We ran r²SCAN on P substituting for Te in orthorhombic TaAg3Se2Te2 (space group No. 35) (1 of 8 replaced) and found that its a is 8.661 angstrom, its lattice parameter b is 9.151 angstrom, its c-axis length is 6.301 angstrom, its average distance from the dopant site to its 4 nearest neighbors is 2.433 angstrom and its change in cell volume per atom is -1.618 %.
When S substituting for Cl in hexagonal francium cadmium chloride (FrCdCl3) (space group No. 194) (1 of 18 replaced) is calculated with r²SCAN, the a is 7.484 angstrom, the c-axis length is 6.509 angstrom, the average distance from the dopant site to its 2 nearest neighbors is 2.613 angstrom and the change in cell volume per atom is 0.432 %.
We ran r²SCAN on Sb substituting for Ir in tetragonal IrCs2ClBr5 (space group No. 107) (1 of 4 replaced) and found that its a is 7.538 angstrom, its c-axis length is 10.89 angstrom, its average distance from the dopant site to its 6 nearest neighbors is 2.568 angstrom and its change in cell volume per atom is 1.504 %.
When Sb substituting for Se (site 1 of 2) in Mo2VSe2Te4 (space group P3m1) (1 in 8) is calculated with r²SCAN+rVV10, the a is 3.528 angstrom, the c-axis length is 20.79 angstrom, the average distance from the dopant site to its 3 nearest neighbors is 2.716 angstrom and the change in cell volume per atom is 0.860 %.
When hexagonal magnesium titanium carbide (MgTi2C) (space group No. 194) is calculated with r²SCAN, the a is 3.092 angstrom and the c-axis length is 14.93 angstrom.
We ran r²SCAN on Au substituting for Ag in W4Ag (space group I4/m) (1 in 5) and found that its a is 7.106 angstrom, its c-axis length is 3.204 angstrom, its average distance from the dopant site to its 14 nearest neighbors is 2.965 angstrom and its change in cell volume per atom is 0.033 %.
When As substituting for Si (next to 3 Ge, 3 Mo, 2 Si and 2 Ta) in monoclinic Mo3TaGe4Si4 (space group No. 6) (1 of 8 replaced) is calculated with r²SCAN, the a is 6.263 angstrom, the lattice parameter b is 3.415 angstrom, the c-axis length is 8.565 angstrom, the average distance from the dopant site to its 10 nearest neighbors is 2.773 angstrom and the change in cell volume per atom is 0.713 %.
When Se substituting for O in monoclinic AsOF (space group No. 4) (with 8.33% selenium) is calculated with rVV10, the a is 4.084 angstrom, the lattice parameter b is 4.579 angstrom, the c-axis length is 5.528 angstrom, the average distance from the dopant site to its 2 nearest neighbors is 2.457 angstrom and the change in cell volume per atom is 3.705 %.
When Pb substituting for Pd (11-fold site) in hexagonal Pd2Ge (space group No. 189) (with 16.7% lead) is calculated with r²SCAN, the a is 6.731 angstrom, the c-axis length is 3.825 angstrom, the average distance from the dopant site to its 11 nearest neighbors is 2.993 angstrom and the change in cell volume per atom is 11.81 %.
When Al substituting for Ni in cubic intermetallic InNiBi (space group No. 216) (1 of 8 replaced) is calculated with r²SCAN, the a is 6.454 angstrom, the average distance from the dopant site to its 8 nearest neighbors is 2.911 angstrom and the change in cell volume per atom is 3.231 %.
When Rh substituting for Mg in cubic magnesium orthosilicate (space group No. 227) (1 of 8 replaced) is calculated with HSE06, the a is 8.109 angstrom, the average distance from the dopant site to its 6 nearest neighbors is 2.142 angstrom and the change in cell volume per atom is 1.792 %.
When K2NaSbO4 (space group I-4) is calculated with PBEsol, the a is 6.105 angstrom, the c-axis length is 7.854 angstrom, the crystal density is 3.255 g/cm³, the mean nearest-neighbour (NN) spacing is 2.156 angstrom and the minimum interatomic distance is 1.896 angstrom.